Cu5AgP2 (space group P4/mmm) was studied in r2SCAN+rVV10, where its magnetic moment equals 0.0 μB per atom.

Within r2SCAN+rVV10, orthorhombic NbScF7 (space group Cmmm) is found to have a magnetic moment of 0.0 μB per atom.